Crystal, Space group, Theory, Energy of exfoliation [meV/Å²]
MnICl, Pmmn, r2SCAN+rVV10, 9.7
Cr2BrCl2F, Pm, r2SCAN+rVV10, 9.7